Computed values

| crystal | case | functional | remark | work-function-corrected Si 2p3/2 BE shift (adsorbate-free surface Φ added) relative to Si coordinated by 2 H and 2 Cl in gas-phase SiH$_{2}$Cl$_{2}$ [eV] |
|---|---|---|---|---|
| adsorbate-free Cu(111) | Si atom (in SiH2; bonded to 2 H, and to 3 Cu of the surface) of the adsorbed product of the step SiH2Cl* → SiH2* + Cl* (earlier: SiH2Cl2 dissociates at its bond to Cl), surface concentration Γ = 1.14 nm⁻² | RPBE ΔSCF on r²SCAN+rVV10 geometries | not checked against measurements; the product may have lower forms | -4.92 |